At the r2SCAN+rVV10 level, amorphous Si61Ca39 oxide (remark: a learned potential made the glass) shows a harmonic heat capacity (500 K) of 0.917 J/(g K) and a harmonic heat capacity (600 K) of 0.965 J/(g K).
According to r2SCAN+rVV10, (Al2O3)0.704(La2O3)0.148(TiO2)0.148 glass (remark: a learned potential made the glass) has a harmonic heat capacity (100 K) of 0.202 J/(g K), a harmonic heat capacity (150 K) of 0.334 J/(g K), a harmonic heat capacity (200 K) of 0.446 J/(g K), a harmonic heat capacity (250 K) of 0.536 J/(g K), a harmonic heat capacity (300 K) of 0.607 J/(g K) and a harmonic heat capacity (400 K) of 0.702 J/(g K).
At the r2SCAN+rVV10 level, (La2O3)0.399(ZrO2)0.601 glass (remark: a learned potential made the glass) shows a harmonic heat capacity (100 K) of 0.176 J/(g K), a harmonic heat capacity (150 K) of 0.256 J/(g K), a harmonic heat capacity (200 K) of 0.312 J/(g K), a harmonic heat capacity (250 K) of 0.351 J/(g K), a harmonic heat capacity (300 K) of 0.378 J/(g K) and a harmonic heat capacity (400 K) of 0.410 J/(g K).
At the r2SCAN+rVV10 level, C67Si22H11 glass (ρ = 2.117 g/cm³) (remark: a learned potential made the glass) shows a harmonic heat capacity (100 K) of 0.209 J/(g K), a harmonic heat capacity (150 K) of 0.379 J/(g K), a harmonic heat capacity (200 K) of 0.540 J/(g K), a harmonic heat capacity (250 K) of 0.686 J/(g K), a harmonic heat capacity (300 K) of 0.815 J/(g K) and a harmonic heat capacity (400 K) of 1.02 J/(g K).
According to r2SCAN+rVV10, C51H49 glass (ρ = 1.626 g/cm³) (remark: a learned potential made the glass) has a harmonic heat capacity (500 K) of 1.85 J/(g K) and a harmonic heat capacity (600 K) of 2.12 J/(g K).
At the DFT (r2SCAN) level, non-crystalline Cu59Pd13Zr7B21 (at.%) (remark: a learned potential made the glass) shows a harmonic heat capacity (500 K) of 0.397 J/(g K) and a harmonic heat capacity (600 K) of 0.402 J/(g K).
According to r2SCAN+rVV10, Ge21As26Te43Se10 glass (at.%) (remark: a learned potential made the glass) has a harmonic heat capacity (100 K) of 0.190 J/(g K), a harmonic heat capacity (150 K) of 0.221 J/(g K), a harmonic heat capacity (200 K) of 0.234 J/(g K), a harmonic heat capacity (250 K) of 0.242 J/(g K), a harmonic heat capacity (300 K) of 0.246 J/(g K) and a harmonic heat capacity (400 K) of 0.250 J/(g K).
At the r2SCAN+rVV10 level, (Al2O3)0.5(Y2O3)0.5 glass (remark: a learned potential made the glass) shows a harmonic heat capacity (100 K) of 0.206 J/(g K), a harmonic heat capacity (150 K) of 0.326 J/(g K), a harmonic heat capacity (200 K) of 0.421 J/(g K), a harmonic heat capacity (250 K) of 0.495 J/(g K), a harmonic heat capacity (300 K) of 0.550 J/(g K) and a harmonic heat capacity (400 K) of 0.622 J/(g K).
According to r2SCAN+rVV10, LaO1.225N0.183 glass (remark: a learned potential made the glass) has a harmonic heat capacity (500 K) of 0.354 J/(g K) and a harmonic heat capacity (600 K) of 0.359 J/(g K).
At the DFT (r2SCAN) level, amorphous Zr36Ir26Cu21Ta17 (remark: a learned potential made the glass) shows a harmonic heat capacity (500 K) of 0.194 J/(g K) and a harmonic heat capacity (600 K) of 0.195 J/(g K).
According to r2SCAN+rVV10, (Ta2O5)0.111(TeO2)0.889 glass (remark: a learned potential made the glass) has a harmonic heat capacity (100 K) of 0.169 J/(g K), a harmonic heat capacity (150 K) of 0.235 J/(g K), a harmonic heat capacity (200 K) of 0.285 J/(g K), a harmonic heat capacity (250 K) of 0.322 J/(g K), a harmonic heat capacity (300 K) of 0.349 J/(g K) and a harmonic heat capacity (400 K) of 0.384 J/(g K).
According to r2SCAN+rVV10, Hf0.65Al0.35O0.73N0.73 glass (remark: a learned potential made the glass) has a harmonic heat capacity (100 K) of 0.118 J/(g K), a harmonic heat capacity (150 K) of 0.178 J/(g K), a harmonic heat capacity (200 K) of 0.228 J/(g K), a harmonic heat capacity (250 K) of 0.268 J/(g K), a harmonic heat capacity (300 K) of 0.299 J/(g K) and a harmonic heat capacity (400 K) of 0.339 J/(g K).